Simulation summary

## KScPuCl₆ [P-31c, #163]
r2SCAN+rVV10 results
abs(m_spin) on Sc (SOC): 0.24 Bohr magnetons
abs(m_spin) on Pu (SOC): 5.05 Bohr magnetons
total spin moment (SOC included): 5.86 μB per formula unit

## Gd₃Os [Pnma, #62]
r2SCAN results
abs(m_spin) on Gd (SOC): 7.13 Bohr magnetons
abs(m_spin) on Os (SOC): 0.17 Bohr magnetons

## Co₄Ni₃Pt [Pmma, #51]
r2SCAN results
abs(m_spin) on Co (SOC): 2.05 Bohr magnetons
abs(m_spin) on Ni (SOC): 0.81 Bohr magnetons
abs(m_spin) on Pt (SOC): 0.37 Bohr magnetons
total spin moment (SOC included): 10.23 μB per formula unit

## Sr₂BiOsO₆ [C2/m, #12]
r2SCAN results
abs(m_spin) on Os (SOC): 1.31 Bohr magnetons

## CuZnAuF₆ [C2/c, #15]
r2SCAN results
abs(m_spin) on Cu (SOC): 0.74 Bohr magnetons
abs(m_spin) on Au (SOC): 0.52 Bohr magnetons

## AuVTe4 [P21/c]
r2SCAN+rVV10 results
abs(m_spin) on V (SOC): 2.15 Bohr magnetons
total spin moment (SOC included): 2.11 μB per formula unit

## TlMnNpSe₃ [P2₁/m, #11]
r2SCAN+rVV10 results
abs(m_spin) on Mn (SOC): 4.08 Bohr magnetons
abs(m_spin) on Np (SOC): 3.52 Bohr magnetons

## LaHfSn [P4/nmm, #129]
r2SCAN results
abs(m_spin) on La (SOC): 0.22 Bohr magnetons
abs(m_spin) on Hf (SOC): 0.43 Bohr magnetons
total spin moment (SOC included): 0.68 μB per formula unit

## Li₃Bi₂PuSe₆ [C2/m, #12]
r2SCAN results
abs(m_spin) on Pu (SOC): 4.65 Bohr magnetons

## V₂InSn₂ [Cmce, #64]
r2SCAN results
abs(m_spin) on V (SOC): 1.92 Bohr magnetons

## Rb₃Y₂US₆ [C2/m, #12]
r2SCAN+rVV10 results
abs(m_spin) on U (SOC): 2.45 Bohr magnetons
total spin moment (SOC included): 2.88 μB per formula unit

## Na₃PaNp₂Te₆ [C2/m, #12]
r2SCAN+rVV10 results
abs(m_spin) on Pa (SOC): 1.28 Bohr magnetons
abs(m_spin) on Np (SOC): 3.77 Bohr magnetons
total spin moment (SOC included): 9.68 μB per formula unit